First-principles data

crystal & system & theory & remark & standard free energy change ΔG° at 25 °C [kJ mol⁻¹] \\
\hline
the aqueous conversion of [TiO(C9H7NO)(H2O)4]²⁺ (distorted octahedral, singlet, ligand bound by 1 phenolic O, protonated at ring N) to [TiO(C9H7NO)(H2O)3]²⁺ (trigonal bipyramidal, singlet, ligand bound by 1 phenolic O, protonated at ring N) & balanced by liquid water; ligand, in any protonation state: 8-hydroxyquinolinate & LC-ωPBE-D3(BJ)/SMD//B3LYP-D4 with no outer waters & not checked against measurements & -1.3 \\
aqueous conversion of [Hf(C6H5O)(OH)3(H2O)2] (distorted octahedral, singlet, ligand bound by 1 phenolic O) to [Hf(C6H5O)(OH)3(H2O)] (trigonal bipyramidal, singlet, ligand bound by 1 phenolic O) & balanced by liquid water; ligand, in any protonation state: phenolate & LC-ωPBE-D3(BJ)/SMD//B3LYP-D4 with no outer waters & not checked against measurements & 17.4 \\
aqueous conversion of [Y(C6H4O2)2(H2O)4]⁻ (square antiprismatic, singlet, ligand bound by 4 phenolic O) to [Y(C6H4O2)2(H2O)3]⁻ (pentagonal bipyramidal, singlet, ligand bound by 4 phenolic O) & balanced by liquid water; ligand, in any protonation state: catecholate & r2SCAN-D4/SMD//B3LYP-D4 with no outer waters & not checked against measurements & -6.5 \\
aqueous conversion of [Y(C2H4O7P2)(H2O)4]⁻ (capped trigonal prismatic, singlet, ligand bound by 3 phosphoryl O, protonated at alcohol O) to [Y(C2H5O7P2)(OH)(H2O)4]⁻ (dodecahedral, singlet, ligand bound by 3 phosphoryl O, protonated at alcohol O and phosphoryl O) & balanced by liquid water; ligand, in any protonation state: 1-hydroxyethane-1,1-diphosphonate & r2SCAN-D4/SMD//B3LYP-D4 with no outer waters & not checked against measurements & 19.8 \\